At the PBEsol level, Cu/Al(111) (single adatom) (remark: the same calculation in r2SCAN+rVV10 missed its lab check on metal adatoms) shows an adsorption energy relative to the free atom (negative = bound) of -3.149 eV.
According to transition-state theory on rev-vdW-DF2//r2SCAN+rVV10, the reaction MoCl5 → MoCl4* + Cl* at a full inhibitor layer of 1-octanethiol (bound by OctSH → C8H17S* + ½ H2; 5.9 per nm²) on pristine Mo(110) (cell footprint 1.54 nm², gas pressure set to 10 Pa) (remark: not checked against measurements; from a constrained structure, not a true saddle; the adsorbed precursor is ionized, so this holds only at about one per cell; the top may be a constrained point on the way into the layer; with estimated vibrations) has a log10 of the forward rate constant from the adsorbed state (s⁻¹) at 400 °C of -16.2.
According to r2SCAN+rVV10, Co/Ti(0001) (single adatom) (unreacted with the surface) (remark: this method missed its lab check; the slab's magnetism may be an artefact) has an adsorption energy relative to the isolated gas-phase atom (positive = exothermic) of 4.15 eV.
At the harmonic transition-state theory on optB88-vdW//rev-vdW-DF2 level, splitting of Al(CH₃)I₂* into AlI₂* and CH₃* on Al-terminated γ-TiAl(110) (remark: the same calculation in rev-vdW-DF2 missed its lab check on barriers) shows a log10 of the forward rate coefficient in s⁻¹ at 200 °C of 9.0, a log10 of the forward rate coefficient in s⁻¹ at 300 °C of 9.6, a log10 of the forward rate coefficient in s⁻¹ at 400 °C of 9.9, a 300 °C reverse rate constant per site at unit coverages, log10(k/s⁻¹) of 10.6 and a common logarithm of the reaction probability per molecule striking the surface from the gas at 300 °C of 0.0.
According to scalar-relativistic CCSD(T), a pair of neutral N atoms in vacuum (most stable electronic state found, E = 0 for the dissociated atoms) (remark: not checked against measurements; less sure, as one determinant describes the pair poorly) has a pair interaction energy at an interatomic distance of 0.3 Å of 519.5 eV.
According to ωB97M-V//PBE0-D3(BJ), the gas-phase reaction La(vinyl)3 → LaH(vinyl)2 + C2H2 (remark: not checked against measurements) has a reaction enthalpy at 298 K of 191.9 kJ mol⁻¹, a ΔGr at 298 K and 1 bar of 155 kJ mol⁻¹, a ΔGr at 500 K and 1 bar of 128 kJ mol⁻¹ and a ΔGr at 700 K and 1 bar of 99 kJ mol⁻¹.
According to CCSD(T)//ωB97X-D3(BJ), cleavage of the ZnCl–SiH₃O bond in gas-phase ZnCl(OSiH₃) (remark: not checked against measurements) has a bond strength (BDE, 0 K) of 4.62 eV.
At the r2SCAN+rVV10 level, the reaction SiHCl3(g) + H* → SiHCl2* + HCl(g) (exchange with a surface group; the two bonds swap partners) at a surface Ge atom on H-covered Ge(111) (1.25 nm² cell) shows a ZPE(TS) − ZPE(adsorbed state) of -0.07 eV, a zero-point energy correction to the transition-state energy relative to the separated reactants of -0.06 eV, a ΔE_ZPE of adsorption, prior to reaction of 0.01 eV and a ZPE correction to the reaction energy, separated reactants → separated products of -0.05 eV.
At the LAK on r2SCAN geometries level, a Zn atom (bonded to 4 O at 1.91 to 2.17 Å) in InGaZnO₄ in the amorphous phase (defect-free, melt-quenched sample 4) (remark: such values missed their lab check; a learned potential made the glass; the sign means little, as η is near 1) shows an electric quadrupole interaction constant C_Q(⁶⁷Zn) of -19.4 MHz.
At the HSE06 level, a single O₂ molecule in an interstitial position in amorphous 1:3 In-Zn oxide (adjacent to a void, where the charge 0 state is a triplet O₂ molecule with no metal bound to either O) (remark: a learned potential made the glass; not checked against measurements, and a related check on crystals missed; one site in one model) shows a correlation energy U of -0.07 eV.
At the harmonic transition-state theory on optB88-vdW//rev-vdW-DF2 level, transfer of the cyclo-CCHCHCHCH ligand from the Co adatom of Co(cyclo-CCHCHCHCH)* to the Co(0001) surface (remark: the same calculation in rev-vdW-DF2 missed its lab check on barriers; the saddle has no imaginary mode on a rigid slab) shows a log10 of the forward rate coefficient in s⁻¹ at 200 °C of 4.9, a log10 of the forward rate coefficient in s⁻¹ at 300 °C of 6.3, a log10 of the forward rate coefficient in s⁻¹ at 400 °C of 7.2 and a 300 °C reverse rate constant per site at unit coverages, log10(k/s⁻¹) of 11.2.
According to r2SCAN, an O atom (neighbours Ga at 1.85 Å (which has 4 O), In at 2.09 Å (6 O), In at 2.14 Å (5 O)) in amorphous indium-gallium oxide (1:2 In:Ga) (defect-free, melt-quenched sample 1) (remark: not checked against measurements; a learned potential made the glass) has an initial-state chemical shift of the O 1s binding energy from its mean in the defect-free film of 0.01 eV.
At the rev-vdW-DF2//PBE0-D3(BJ) level, the gas-phase reaction iPr-dad → CH3CH(CH3)NCHCHN + CH3CHCH3 (iPr-dad: 1,4-diisopropyl-1,4-diazabutadiene) (remark: not checked against measurements) shows a reaction enthalpy at 298 K of 314.9 kJ mol⁻¹.
At the r2SCAN level, an O atom (bonded to 1 In and 2 Ga; 2.86 Å from the defect) at an O vacancy holding two H (charge 0; as two H on metals; the missing O was bonded to 1 In and 2 Ga; nearest metals Ga at 1.8 Å, In at 2.1 Å, Ga at 2.9 Å, Ga at 3.0 Å and Ga at 3.3 Å) in amorphous indium-gallium oxide (1:1 In:Ga) (remark: not checked against measurements; a learned potential made the glass; includes a lasting rearrangement of the glass; with the core hole its sign may differ) shows an initial-state chemical shift of the O 1s binding energy from its mean in the defect-free film of -0.10 eV and an O 1s binding energy shift without final-state effects, relative to the same atom in the absence of the defect of -0.18 eV.
According to B2GP-PLYP-D3(BJ)//ωB97X-D3(BJ), gaseous VO (name: vanadium monoxide) (remark: this method's mean absolute error is over its lab check's limit) has an ionization energy (adiabatic) of 7.22 eV.
At the r2SCAN+rVV10 level, one Kr atom in methylated silica glass (SiCOH) with three Si atoms for every two methyl groups (simulation cell Si₂₇C₁₈O₄₅H₅₄) (single-cell bottleneck, center-to-nearest-atom distance 1.54 Å in the pristine glass, closest approach 2.74 Å between Kr and H, evaluated at the transition state) (remark: the glass is a bond-switching model) shows a highest harmonic vibrational wavenumber of the guest in the rigid glass of 100 cm⁻¹ and a 2nd largest harmonic wavenumber of the guest species with the host immobilized of 70 cm⁻¹.
At the r2SCAN on r2SCAN+rVV10 geometries level, a C atom (bonded to 3 H and Al; one of 2 alike) of intact adsorbed AlHMe2 on bare NiAl (110) substrate (adsorbed at a surface density of 1.08 × 10¹⁴ per cm²) (remark: partly dissociated, with a bond stretched by over 18%) shows an initial-state Bader charge of C (no core hole) of -0.74 e, a final-state partial charge on C from Bader analysis, including the charge of the core hole of -1.35 e and a change in adsorbate Bader electron population from the ground state to the core-hole state (overestimates electron transfer) of 0.41.
According to LAK on r2SCAN geometries, an In atom (bonded to 6 O at 2.05 to 2.48 Å) in amorphous In-Ga-Zn oxide (In:Ga:Zn = 3:1:2) (defect-free, quenched sample 5) (remark: such values missed their lab check, which had only other elements; a learned potential made the glass) has a ¹¹⁵In nuclear quadrupole coupling constant (C_Q) of -281 MHz.
At the ωB97M-V/SMD//B3LYP-D4 level, the aqueous cleavage of the Ti-O bond of TiF3-OTi(OH)3 (a cluster model of TiO2) by acid hydrolysis with H3O⁺ (3 further explicit waters, etchant at 1 mol/L, hydrolysis) (remark: this method missed its lab check; probably too high, as the hydronium must stay beside the bond; includes the metal's uptake of water; the metal may hold too few waters; forms with a further bridge, which can be much lower, were left out) shows a ΔE_elec of the reactant complex vs. separated reactants of -109.6 kJ mol⁻¹, an electronic barrier to Ti–O bond scission measured from the separated reactants of -31.8 kJ mol⁻¹ and an electronic energy of the product complex relative to the isolated reactants of -42.7 kJ mol⁻¹.
At the optB88-vdW//rev-vdW-DF2 level, the H-transfer step from adsorbed CH₃O to the Ru(10-15) surface, CH₃O* → HCHO* + H* (remark: not checked against measurements) shows a reaction energy with each species adsorbed separately of -0.02 eV.
According to harmonic transition-state theory on r2SCAN+rVV10//rev-vdW-DF2, the reaction SiF* + H* → HF* + Si* on Si-terminated C49-TiSi2(021) (axes a < c < b) (remark: the same calculation in rev-vdW-DF2 missed its lab check on barriers) has a lg(kf/s⁻¹) at 200 °C, site-normalised, unit coverages of -12.0, a lg(kf/s⁻¹) at 300 °C, site-normalised, unit coverages of -7.6, a lg(kf/s⁻¹) at 400 °C, site-normalised, unit coverages of -4.5 and a 300 °C reverse rate constant per site at unit coverages, log10(k/s⁻¹) of 8.0.
At the LC-ωPBE-D3(BJ)/SMD//B3LYP-D4 level, Si–O bond scission in aqueous SiF₃-OSi(OH)₃, a molecular model of SiO₂, by H2O with the aid of H₃PO₄ (3 additional explicit water molecules, 1 M etchant, associative mechanism) (remark: this method missed its lab check) shows a reactant-complex free energy at 25 °C, referenced to the free reactants of 13.2 kJ mol⁻¹, a Gibbs free energy of the first intermediate (adduct) relative to the separated reactants at 25 °C of 9.9 kJ mol⁻¹, a Gibbs energy at 25 °C of the second transition state, where the silicon–oxygen bond forms, referenced to infinitely separated reactants of 36.8 kJ mol⁻¹, a ΔG(IM2) relative to isolated reactants (adduct, T = 25 °C) of 17.2 kJ mol⁻¹, a free energy of adduct intermediate IM3 with respect to the isolated reactants at 25 °C of 28.6 kJ mol⁻¹ and a Gibbs free energy of the fourth transition state (Si-O bond cleavage) relative to the separated reactants at 25 °C of 40.7 kJ mol⁻¹.
At the r2SCAN-D4//PBE0-D3(BJ) level, the gas-phase reaction PtO2 → Pt + O2 (remark: not checked against measurements; spin-orbit coupling is treated only roughly; a ground state's spin is unsure) shows a reaction enthalpy at 298 K of 357.8 kJ mol⁻¹.
According to r2SCAN+rVV10, wurtzite Al₀.₇₅Sc₀.₂₅N carrying Zn on the cation sublattice at 8.33% site occupancy and O on the anion sublattice at 8.33% site occupancy (relaxed lattice parameters and positions (zero stress), one Al₃₂Sc₁₂Zn₄N₄₄O₄ SQS, no configurational averaging) (remark: not checked against measurements) has a unit-cell edge length a of 3.227 Å and a c-axis length of 5.016 Å.